DFT results

According to PET-OMAD-S (machine-learned potential), a (001) slab of Al<sub>3</sub>Ag [Pmmn] (slab thickness = 11.1 Å) has a surface energy γ of 1.06 J/m².

According to HISS, a (11-20) slab of ScLuLa<sub>2</sub>O<sub>6</sub> [P-6m2] (slab thickness = 7.5 Å) has an ionization potential (IP) of 5.96 eV.

At the LAK level, a P atom occupying a Mg lattice site in cubic magnesium peroxide (1-in-8 replacement) shows a total spin magnetic moment of the cell of 3 μB and a largest local spin magnetic moment μ<sub>spin</sub> of 0.324 μB.

According to vdW-DF3-opt2, a (10-10) slab of Al<sub>3</sub>RuTi<sub>2</sub> [P6<sub>3</sub>/mmc] (slab thickness = 8.8 Å) has a workfunction of 4.15 eV.

According to r2SCAN, a Hf atom occupying a Zr lattice site in NiIr<sub>2</sub>Zr [P4/mmm] (doped with 25% hafnium) has a N(E) within ~0.4 eV of E<sub>F</sub> of 0.728 states/eV per atom.

According to HSE06, CaLi<sub>2</sub>Br<sub>4</sub> [C2/m] has a computed band gap of 5.94 eV.

According to r2SCAN, Se substituting for Mg in MgB4 [Pnma] (1 in 8) has a lattice parameter a of 5.500 Å, a b-axis lattice constant of 4.385 Å, a cell length c of 7.532 Å, an average distance from the dopant site to its 5 nearest neighbors of 2.419 Å and a change in average atomic volume of 2.259 %.

At the PBEsol level, a neutral Mg-site vacancy (site 3 of 3) in ordered Mg<sub>0.375</sub>Cd<sub>0.625</sub>Te [Pm] (32-atom supercell) shows a computed largest gap near E<sub>F</sub> of 1.080 eV and a computed E<sub>LUMO</sub> − E<sub>HOMO</sub> of 0.000 eV.

According to SevenNet-l3i5 (machine-learned potential), a neutral As vacancy (next to 6 Hf) in HfZrSbAs [P-3m1] (32-atom cell, from the pure elements) has a formation energy of 3.26 eV.

At the AM05 level, Ta substituting for Nb (next to 2 Mo, 4 Nb and 2 W) in Nb2WMo4 [Fmm2] (12.5% Ta) shows a N(E) within ~0.4 eV of E<sub>F</sub> of 0.592 states/eV per atom.

According to MS-PBEl, a (11-20) slab of ZnCuRhLa [R3m] (slab thickness = 8.5 Å) has a workfunction of 3.34 eV.

According to LDA, the (100) surface of CaYZn4 [Immm] (8.8 Å film) has a workfunction of 3.82 eV.